{"compound": "gaseous SiF4", "system": "name: silicon tetrafluoride", "method": "ωB97M-V//ωB97X-D3(BJ)", "remark": "unsure, as CCSD(T) disagrees; may be wrong, to judge by measurements", "IE_v [eV]": 15.81}